DFT results

Compound	Space group	Case	Method	Conduction-band effective mass [m0]
gamma-Ge3N4	Fd-3m	-2.4% biaxial strain in the (110) plane	r²SCAN	0.34